First-principles data

ScZn2Al in Ama2 was studied in r²SCAN, where its absorption of a small sphere in water (400 to 700 nm) equals 16 μm²/μm³ and its absorption of a small sphere in water (700 to 1350 nm) equals 4.7 μm²/μm³. Within r²SCAN, SnCu in Pnma is found to have a wavelength (dip in reflectance) of 670 nm and a reflectance (dip in reflectance) of 72 %. PaBa₂Tl₃O₆ in C2/m was studied in r2SCAN shifted to the HSE06 gap, where its refractive index at 589 nm (at 6° from c) equals 2.39, its refractive index at 589 nm (nearly perpendicular to the bc plane) equals 2.41 and its refractive index at 589 nm (along b) equals 2.43. Within r2SCAN+U+rVV10, VCoKCl₆ in C2 is found to have a hole mass (at 14° from [10−1]) of 5.0 m_e, a hole mass (at 10° from [101]) of 7.6 m_e and a hole mass (along b) of 8.3 m_e. AgYTe₂ in Amm2 was studied in r2SCAN+rVV10, where its plasma frequency equals 2.72 eV, its rms Fermi velocity equals 6.68 ×10⁵ m/s, its resistivity times mean free path equals 47.2 ×10⁻¹⁶ Ω m², its lowest plasma frequency equals 0.43 eV, its highest plasma frequency equals 3.33 eV and its resistivity times mean free path along best axis equals 31.0 ×10⁻¹⁶ Ω m². ZnPd₂Zr₃ in P4mm was studied in r²SCAN, where its elastic constant (C11) equals 179 GPa, its elastic constant (C12) equals 96.0 GPa, its elastic constant (C13) equals 115 GPa, its elastic constant (C33) equals 162 GPa, its elastic constant (C44) equals 57.0 GPa and its elastic constant (C66) equals 58.7 GPa. Rh₂LaSb₂ in P4/nmm was studied in r²SCAN, where its energy of formation equals -0.9 eV per atom. Within r²SCAN, SnIrY in P6̄2m is found to have a mean Bader charge (Y) of 1.71 e, a mean Bader charge (Ir) of -1.80 e and a mean Bader charge (Sn) of 0.08 e.